Q: What does PET-OMat-S (machine-learned potential) give for Ag2PbO2 in C2/c, monoclinic (biaxial ε_∥ = -2.4%, (010) plane)?
A: The ΔE vs. the undeformed cell is 5.289 meV per atom and the average of the two in-plane principal stresses (tension taken as positive) is -1.901 GPa.

Task: estimate the PET-MAD-S 1.6 (machine-learned potential) result for Rb4ZnSb2 in R-3m, rhombohedral.
Answer: shear modulus (VRH average) 6.67 GPa, E_VRH 16.70 GPa, elastic modulus C11 24.06 GPa, elastic modulus C12 8.85 GPa, elastic modulus C13 2.01 GPa and elastic modulus C33 27.47 GPa

Q: What does GGA-PBEsol give for zincblende MgSe in F-43m, cubic (+2.4% (111) biaxial strain, out-of-plane dimension fixed)?
A: The static dielectric constant is 7.6.

Q: What does r2SCAN+D3(BJ) give for Sb4O2S2TeSe in Cm, monoclinic (-2% strain applied along the [010] axis)?
A: The lowest zone-centre optic mode frequency (negative when imaginary) is 35.68 1/cm.